{"compound": "Cd3PbSe4", "space_group": "Amm2", "method": "PET-OMat-S (machine-learned potential)", "remark": "without LO-TO splitting", "top optical phonon [cm⁻¹]": 165}